DFT results

According to r²SCAN+rVV10, orthorhombic ScOI (scandium oxyiodide) [Pmmn] has a formation energy per atom of -2.8 eV atom⁻¹.
According to DFT (r2SCAN), K2MgFeH6 [Fm-3m] has a density of 2.53 g cm⁻³, a decomposition energy (negative if stable) of 123 meV per atom and an atomisation energy per atom of 2.36 eV atom⁻¹.
At the DFT (r2SCAN) level, hexagonal TiWC2 [P63/mmc] shows a bulk modulus of 333 GPa.
According to DFT (r2SCAN), orthorhombic La2Al2Si [Cmcm] has a formation energy per atom of -0.7 eV atom⁻¹.